crystal & space group & case & functional & difference between the largest and the smallest expansion along the cell's axes, from 300 K to 1200 K, in dynamics under a universal potential [10⁻⁶/K] \\
\hline
Ca2YTh3Sb6 & C2/m & temperature: 1200 & PET-MAD & 4.9 \\
Ca2Sc8Pt9 & R-3m, #166 & temperature: 1200 & PET-MAD & 0.2 \\